DFT results

Calculations on a Ge monovacancy (VGe) in zinc-blende GeSi (space group No. 216) (an ordered alloy, charge -2, spin 1, about D2d symmetry) with hybrid DFT (HSE06) (remark: a lower, rearranged state exists; the state is in doubt) yield a total net spin on germanium atoms of 0.64 electrons and a total net spin on silicon atoms of 1.35 electrons.

With r2SCAN on HSE06 geometries, we obtain for a Ge monovacancy (VGe) in rutile GeO2 (space group No. 136) (spin-1/2 center with charge -3 and roughly C1 symmetry) a total net spin on germanium atoms of -0.03 electrons and a total net spin on oxygen atoms of 1.02 electrons.

With PBEsol on HSE06 geometries, we obtain for a Ge-for-N substitution (GeN) in β-N4Si3 (charge state +2, total spin 1/2, N site with CN = 3 (avg. N–Si 1.73 Å), point group ≈ C1) (remark: this charge is never the stable one) a total net spin on germanium atoms of 0.30 electrons, a total net spin on nitrogen atoms of 0.47 electrons and a total net spin on silicon atoms of 0.23 electrons.